formula	space group	method	result
BaAu2SnS4	C2221	r2SCAN+rVV10	lowest zone-center optical phonon frequency 30 cm-1; ω_max(Γ) with LO–TO splitting 353 cm-1; max. principal static dielectric constant ε_s 13.0
NbMgN2	R-3m	r²SCAN	net spin moment 0.00 μB per atom